Simulation summary

Al3 Ru2 (space group I4/mmm), Al–vacancy pair on the Ru sublattice
functional: r2SCAN meta-GGA
remark: not checked against measurements; uses lower magnetic states in which it wasn't relaxed
saddle-point volume minus initial-state volume for a jump along c: 2.0 Å3
effective attempt frequency from the Vineyard formula, c direction: 30 THz
unstable-mode frequency (magnitude) at the saddle point for diffusion along [001]: 2.4 THz

HfAl (space group Cmcm), Al vacancy
functional: r2SCAN meta-GGA
remark: not checked against measurements
saddle-point volume minus initial-state volume for a jump along c: 1.5 Å3
effective attempt frequency from the Vineyard formula, c direction: 9.8 THz
unstable-mode frequency (magnitude) at the saddle point for diffusion along [001]: 4.9 THz

Al1 Pt1 (space group P2_13), platinum vacancy
functional: r2SCAN meta-GGA
remark: not checked against measurements
migration volume: 6.1 Å3
Vineyard attempt frequency: 9.8 THz
absolute value of the saddle-point imaginary phonon frequency: 2.5 THz

Pd1 Si1 (space group Pnma), silicon vacancy
functional: r2SCAN meta-GGA
remark: not checked against measurements
saddle-point volume minus initial-state volume for a jump along b: 4.2 Å3
ν_0 (Vineyard), b-axis hop: 3.6 THz
magnitude of the imaginary frequency at the saddle point along b: 4.3 THz

Si2 V1 (space group P6_222), vanadium vacancy
functional: r2SCAN meta-GGA
remark: not checked against measurements; a lower path may exist; uses lower magnetic states in which it wasn't relaxed
saddle-point volume minus initial-state volume for a jump along c: 9.3 Å3
effective attempt frequency from the Vineyard formula, c direction: 25 THz
unstable-mode frequency (magnitude) at the saddle point for diffusion along [001]: 3.7 THz

Si1 Zr2 (space group I4/mcm), silicon vacancy
functional: r2SCAN meta-GGA
remark: not checked against measurements; a lower path may exist
pressure derivative of the migration enthalpy, ∂H_m/∂p, for jumps within the basal plane: 20.1 Å3
harmonic TST attempt frequency (Vineyard) for basal-plane hops: 38 THz
magnitude of the imaginary frequency at the saddle point for basal-plane migration: 1.5 THz

Al3 Ni1 (space group Pnma), nickel vacancy
functional: r2SCAN meta-GGA
remark: not checked against measurements; a lower path may exist
saddle-point volume minus initial-state volume for a jump along c: 7.2 Å3
effective attempt frequency from the Vineyard formula, c direction: 68 THz
unstable-mode frequency (magnitude) at the saddle point for diffusion along [001]: 3.2 THz

Lu1 Si1 (space group Cmcm), silicon self-interstitial
functional: r2SCAN meta-GGA
remark: not checked against measurements
saddle-point volume minus initial-state volume for a jump along c: 6.4 Å3
effective attempt frequency from the Vineyard formula, c direction: 3.9 THz
unstable-mode frequency (magnitude) at the saddle point for diffusion along [001]: 2.1 THz

Ca1 Si2 (space group R-3m), calcium vacancy
functional: r2SCAN meta-GGA
remark: not checked against measurements
pressure derivative of the migration enthalpy, ∂H_m/∂p, for jumps within the basal plane: 4.0 Å3
harmonic TST attempt frequency (Vineyard) for basal-plane hops: 9.2 THz
magnitude of the imaginary frequency at the saddle point for basal-plane migration: 2.2 THz

Al3Zr (space group I4/mmm), interstitial Zr, D023 structure
functional: r2SCAN meta-GGA
remark: not checked against measurements; its lowest form is Zr on Al's site plus Al interstitial
pressure derivative of the migration enthalpy, ∂H_m/∂p, for jumps within the basal plane: 8.0 Å3
harmonic TST attempt frequency (Vineyard) for basal-plane hops: 4.7 THz
magnitude of the imaginary frequency at the saddle point for basal-plane migration: 3.1 THz

TaSi2 (space group P6222), Ta on Si's site paired with one Si vacancy
functional: r2SCAN meta-GGA
remark: not checked against measurements
saddle-point volume minus initial-state volume for a jump along c: 3.4 Å3
effective attempt frequency from the Vineyard formula, c direction: 11 THz
unstable-mode frequency (magnitude) at the saddle point for diffusion along [001]: 3.0 THz

Al1 Zr1 (space group Cmcm), Zr–vacancy pair on the Al sublattice
functional: r2SCAN meta-GGA
remark: not checked against measurements; a lower path may exist; uses lower magnetic states in which it wasn't relaxed
saddle-point volume minus initial-state volume for a jump along b: 2.7 Å3
ν_0 (Vineyard), b-axis hop: 6.0 THz
magnitude of the imaginary frequency at the saddle point along b: 1.4 THz

Ni1 Si1 (space group Pnma), silicon self-interstitial
functional: r2SCAN meta-GGA
remark: not checked against measurements; its lowest form is Si on Ni's site plus Ni interstitial
migration volume along a: -0.9 Å3
attempt frequency for hops along the a axis (Vineyard theory): 140 THz
modulus of the transition state's imaginary vibrational frequency for the jump along the a axis: 4.5 THz

Al3 Lu1 (space group Pm-3m), lutetium self-interstitial
functional: r2SCAN meta-GGA
remark: not checked against measurements; its lowest form is Lu on Al's site plus Al interstitial; a lower path may exist
migration volume: 1.1 Å3
Vineyard attempt frequency: 5.2 THz
absolute value of the saddle-point imaginary phonon frequency: 1.2 THz

Co1 Si2 (space group Fm-3m), cobalt self-interstitial
functional: r2SCAN meta-GGA
remark: not checked against measurements
migration volume: 6.0 Å3
absolute value of the saddle-point imaginary phonon frequency: 4.8 THz

Al1 Rh1 (space group Pm-3m), Rh–vacancy pair on the Al sublattice
functional: r2SCAN meta-GGA
remark: not checked against measurements
migration volume: 6.6 Å3
Vineyard attempt frequency: 1.6 THz
absolute value of the saddle-point imaginary phonon frequency: 5.5 THz

Al8 Mo3 (space group C2/m), V_AlV_Mo, unit cell angle β = 101°
functional: r2SCAN meta-GGA
remark: not checked against measurements; a lower path may exist; uses lower magnetic states in which it wasn't relaxed
saddle-point volume minus initial-state volume for a jump along b: 4.0 Å3
ν_0 (Vineyard), b-axis hop: 52 THz
magnitude of the imaginary frequency at the saddle point along b: 1.5 THz

Re2Al (space group I4/mmm), interstitial Al
functional: r2SCAN meta-GGA
remark: not checked against measurements; a lower path may exist
saddle-point volume minus initial-state volume for a jump along c: -1.0 Å3
effective attempt frequency from the Vineyard formula, c direction: 3.5 THz
unstable-mode frequency (magnitude) at the saddle point for diffusion along [001]: 2.5 THz

Si2 Zr1 (space group Cmcm), Zr–vacancy pair on the Si sublattice
functional: r2SCAN meta-GGA
remark: not checked against measurements; a lower path may exist
migration volume along a: 7.1 Å3
attempt frequency for hops along the a axis (Vineyard theory): 51 THz
modulus of the transition state's imaginary vibrational frequency for the jump along the a axis: 4.0 THz

Cu3Al (space group Pmmn), Cu on Al's site paired with one Al vacancy, with the a axis shorter than b
functional: r2SCAN meta-GGA
remark: not checked against measurements; its lowest form is Cu vacancy plus 2 × Cu on Al's site
saddle-point volume minus initial-state volume for a jump along b: 2.5 Å3
ν_0 (Vineyard), b-axis hop: 5.6 THz
magnitude of the imaginary frequency at the saddle point along b: 2.5 THz

Ca1 Si1 (space group Cmcm), Si–vacancy pair on the Ca sublattice
functional: r2SCAN meta-GGA
remark: not checked against measurements; a lower path may exist; uses lower magnetic states in which it wasn't relaxed
saddle-point volume minus initial-state volume for a jump along c: -3.4 Å3
effective attempt frequency from the Vineyard formula, c direction: 23 THz
unstable-mode frequency (magnitude) at the saddle point for diffusion along [001]: 5.6 THz

Rh1 Si1 (space group P2_13), V_RhV_Si
functional: r2SCAN meta-GGA
remark: not checked against measurements; a lower path may exist
migration volume: -1.1 Å3
Vineyard attempt frequency: 53 THz
absolute value of the saddle-point imaginary phonon frequency: 3.3 THz

Si3 W5 (space group I4/mcm), tungsten self-interstitial
functional: r2SCAN meta-GGA
remark: not checked against measurements; its lowest form is W on Si's site plus Si interstitial; a lower path may exist
pressure derivative of the migration enthalpy, ∂H_m/∂p, for jumps within the basal plane: 1.7 Å3
harmonic TST attempt frequency (Vineyard) for basal-plane hops: 4.7 THz
magnitude of the imaginary frequency at the saddle point for basal-plane migration: 2.3 THz

Si1 Ti1 (space group Pnma), titanium vacancy
functional: r2SCAN meta-GGA
remark: not checked against measurements
migration volume along a: 8.6 Å3
attempt frequency for hops along the a axis (Vineyard theory): 18 THz
modulus of the transition state's imaginary vibrational frequency for the jump along the a axis: 4.2 THz